the reaction SiH3CH3* → CH3* + SiH3* on Si-terminated MnP-type RhSi(011) (axes b < a < c) precovered with 8.8 CH3 per nm², 1.58 nm² cell; RPBE//rev-vdW-DF2 (remark: the layer has a lower arrangement that the search missed; counts from the reactant's rearranged layer; the top may be too high, as its layer is in a higher form than the reactant's; the search may have missed a lower arrangement of the layer; only an estimate, as no saddle converged); transition-state energy referenced to the vapor-phase reactant 4.41 eV
*CH3CH2OH → *CH2CH2OH + *H on CH2CHCH2*-precovered Mo(110), 2.7 CH2CHCH2* nm⁻², 1.12 nm² cell; RPBE//rev-vdW-DF2 (remark: any barrier to entering the layer is left out); transition-state energy referenced to the vapor-phase reactant 1.18 eV
the reaction SiH3Cl* → SiH2Cl* + H* on Si-terminated IrSi(011) (axes b < a < c) precovered with 5.1 F per nm², 1.57 nm² cell; RPBE//rev-vdW-DF2 (remark: any barrier to entering the layer is left out); transition-state energy referenced to the vapor-phase reactant 0.33 eV
SiH3N(CH3)2_ad → N(CH3)2_ad + SiH3_ad on Br-precovered TaSi2(10-12) (Si-term., 7.9 Br_ad/nm²), 1.53 nm² cell; r2SCAN+rVV10//rev-vdW-DF2 (remark: the same calculation in rev-vdW-DF2 missed its lab check on clean surfaces' barriers; the layer has a lower arrangement that the search missed; the saddle has no imaginary mode on a rigid slab; the surface itself rearranges; the layer rearranges into a higher form than its reference, and a lower one may exist; may include a further rebuilding of the surface; a lower path, on which other bonds change too, may exist); transition-state energy referenced to the vapor-phase reactant 3.25 eV
the reaction NiCl2* → NiCl* + Cl* on Al/Ni-terminated NiAl(110) precovered with 22.4 Ni per nm², 0.94 nm² cell; r2SCAN+rVV10//rev-vdW-DF2 (remark: the same calculation in rev-vdW-DF2 missed its lab check on clean surfaces' barriers; the saddle has no imaginary mode on a rigid slab; the surface itself rearranges; may include the slab's own magnetism; the program warned about an electronic state; the layer rearranges into a higher form than its reference, and a lower one may exist; the saddle is mainly another motion than the bond's breaking); transition-state energy referenced to the vapor-phase reactant -3.97 eV; transition-state destabilization relative to the clean surface, both energies referenced to the gas (positive = less stable) -1.42 eV
Si3H8(ads) → SiH3SiH2SiH2(ads) + H(ads) on C54 TiSi2(111) (Si termination, CH3 precoverage 10.3 nm⁻²), 1.36 nm² cell; optB88-vdW//rev-vdW-DF2 (remark: the same calculation in rev-vdW-DF2 missed its lab check on clean surfaces' barriers; the layer has a lower arrangement that the search missed; the surface itself rearranges; the layer rearranges into a lower form than its reference; may include a further rebuilding of the surface; the barrier may be too low, as DFT didn't follow the whole path); transition-state energy referenced to the vapor-phase reactant 1.26 eV
the reaction Ir(Me-amd)(CO)2* → Ir(Me-amd)(CO)* + CO* on Ir(111) precovered with 15.5 Zn per nm², 1.61 nm² cell, Me-amd: N,N'-dimethylacetamidinate; RPBE//rev-vdW-DF2; transition-state energy referenced to the vapor-phase reactant 1.83 eV; transition-state destabilization relative to the clean surface, both energies referenced to the gas (positive = less stable) 2.47 eV
the reaction HCHO* → CH2* + O* on Ru(0001) precovered with 9.8 CO per nm², 1.02 nm² cell; r2SCAN+rVV10//rev-vdW-DF2 (remark: the same calculation in rev-vdW-DF2 missed its lab check on clean surfaces' barriers; any barrier to entering the layer is left out); transition-state energy referenced to the vapor-phase reactant -0.28 eV
reaction Cu(P(CH3)3)(acac)* → Cu(CH3C(O)CHC(CH2)O)(P(CH3)3)* + H* on Al-terminated θ-CuAl2(001) precovered with 16.4 H per nm², 1.83 nm² cell, acac: acetylacetonate; r2SCAN+rVV10//rev-vdW-DF2 (remark: the same calculation in rev-vdW-DF2 missed its lab check on clean surfaces' barriers; the surface itself rearranges; the layer rearranges into a higher form than its reference, and a lower one may exist; may include a further rebuilding of the surface; a lower path, on which other bonds change too, may exist); transition-state energy referenced to the vapor-phase reactant -0.75 eV
the reaction Ru(chd)(CO)3* → Ru(chd)(CO)2* + CO* on Al-terminated RuAl(100) precovered with 22.3 Ru per nm², 1.61 nm² cell, chd: 1,3-cyclohexadiene; rev-vdW-DF2 (remark: this method missed its lab check on clean surfaces' barriers; the barrier may be too high, as the path starts above the reactants' lowest state; the search may have missed a lower arrangement of the layer); transition-state energy referenced to the vapor-phase reactant -4.91 eV
cyclo[CH2CH2CH2CH2CH2]_ads → cyclo[CH2CH2CH2CH2CH]_ads + H_ads at the rhodium (100) surface; RPBE//rev-vdW-DF2; transition-state energy referenced to the vapor-phase reactant 0.98 eV
the reaction SiH3CH3* → SiH2CH3* + H* on Si-terminated CoSi2(111) precovered with 2.7 Me-amd per nm², 1.49 nm² cell, Me-amd: N,N'-dimethylacetamidinate; RPBE//rev-vdW-DF2 (remark: the layer has a lower arrangement that the search missed; counts from the reactant's rearranged layer; the top may be too high, as its layer is in a higher form than the reactant's); transition-state energy referenced to the vapor-phase reactant 1.80 eV
SiCl4* → SiCl3* + Cl* on tetragonal WSi2(112), Si-terminated, 9.6 CO nm⁻² precoverage, 1.24 nm² cell; RPBE//rev-vdW-DF2 (remark: the layer has a lower arrangement that the search missed; the barrier may be too high, as the path starts above the reactants' lowest state; the surface itself rearranges; counts from the reactant's rearranged layer; the top may be too high, as its layer is in a higher form than the reactant's; the search may have missed a lower arrangement of the layer; may include a further rebuilding of the surface; the layer is metastable; the barrier may be too low, as DFT didn't follow the whole path); transition-state energy referenced to the vapor-phase reactant 1.93 eV
elementary step MoCl5* → MoCl4* + Cl* on the Si termination of Mo3Si(110) at 17.7 nm⁻² Mo precoverage, 1.35 nm² cell; optB88-vdW//rev-vdW-DF2 (remark: the same calculation in rev-vdW-DF2 missed its lab check on clean surfaces' barriers; a reactant or product has no intact minimum; further bonds break past the saddle); transition-state energy referenced to the vapor-phase reactant -7.94 eV
reaction RuCl2(CO)3* → RuCl2(CO)2* + CO* on Ru/Si-terminated CsCl-type RuSi(110) precovered with 16.5 Ru per nm², 0.97 nm² cell; rev-vdW-DF2 (remark: this method missed its lab check on clean surfaces' barriers; the surface itself rearranges; the program warned about an electronic state); transition-state energy referenced to the vapor-phase reactant -5.68 eV; transition-state destabilization relative to the clean surface, both energies referenced to the gas (positive = less stable) -3.04 eV
SiH3OCH(CH3)2* → SiH2OCH(CH3)2* + H* on Si/Ti-terminated Ti5Si3(0001); r2SCAN+rVV10//rev-vdW-DF2 (remark: the same calculation in rev-vdW-DF2 missed its lab check; the saddle has no imaginary mode on a rigid slab; run without spin, with rev-vdW-DF2's change with spin added; the program warned about an electronic state; the barrier may be too low, as DFT didn't follow the whole path; it probably has a faster way to split; the saddle is mainly another motion than the bond's breaking); transition-state energy referenced to the vapor-phase reactant -2.79 eV